DFT results

Compound; Case; Theory; Remark; Result
sinoite (Si2N2O); Al–B complex (AlSi–BSi), charge -1, spin 1/2, about C1 symmetry, nucleus: N with 1 B at 1.62 Å, 1 Si at 1.77 Å and 1 Al at 1.90 Å, with the most spin; r2SCAN on HSE06 geometries; in a test radical the isotropic part was over 25% off the all-electron value; "isotropic ¹⁴N hyperfine coupling a 50.2 MHz; axial ¹⁴N hyperfine coupling b (A∥ = a + 2b) 37.5 MHz"
AlN; Mg–Ti complex (MgAl–TiAl), charge +1, spin 1/2, about Cs symmetry, nucleus: N with 3 Al at 1.91 Å and 1 Mg at 2.21 Å, with the most spin; HSE06; -; "isotropic ¹⁴N hyperfine coupling a 16.6 MHz; axial ¹⁴N hyperfine coupling b (A∥ = a + 2b) 31.0 MHz; quadrupole coupling eQVzz/h of ¹⁴N 5.23 MHz; field-gradient asymmetry η 0.00; net spin on the atom (in its Voronoi cell) 0.656 electrons; net s spin on the atom (in its PAW sphere) 0.014 electrons"
4H-SiC; Cl–N complex (ClC–NC), 4H polytype, charge +1, spin 1/2, on the hexagonal site of C and the hexagonal site of C, about C1 symmetry, nucleus: N with 3 Si at 1.75 to 1.78 Å, part of the defect, 5.06 Å from the atom with the most spin; r2SCAN on HSE06 geometries; in a test radical the isotropic part was over 25% off the all-electron value; "isotropic ¹⁴N hyperfine coupling a 0.37 MHz; axial ¹⁴N hyperfine coupling b (A∥ = a + 2b) 0.05 MHz"
beta-Si3N4; Mg–Si complex (MgSi–SiN), charge -2, spin 1/2, on the N site with 3 Si at a mean 1.74 Å, about Cs symmetry, nucleus: N with 2 Si at 1.65 to 1.66 Å and 1 Mg at 1.95 Å, 2.8 Å from the atom with the most spin, mean of 2 alike; HSE06; -; "isotropic ¹⁴N hyperfine coupling a 13.8 MHz; axial ¹⁴N hyperfine coupling b (A∥ = a + 2b) 2.63 MHz; quadrupole coupling eQVzz/h of ¹⁴N 1.48 MHz; field-gradient asymmetry η 0.09; net spin on the atom (in its Voronoi cell) 0.052 electrons; net s spin on the atom (in its PAW sphere) 0.005 electrons"